Calculated properties

HISS run on O on C's site near the interface of nitrided SiO2 on the polar faces of 4H-SiC, depth 0.9 Å into 4H-SiC measured from interface 1, the (0001) Si face of 4H-SiC facing nitrided SiO2 (remark: one site in one model; shallow levels aren't counted) finished: stable charge with the Fermi level at the VBM of 4H-SiC = 2 e, stable charge with the Fermi level at the CBM of 4H-SiC = 0.00 e